Calculated properties

According to DFT (r2SCAN), Na (Im-3m) (+1% biaxial strain in the (110) plane) has an intrinsic resistivity at 300 K of 3.1 uOhm cm. In experiments on unstrained Na (Im-3m), the resistivity is 4.69 μΩ cm (298 K, conductivity).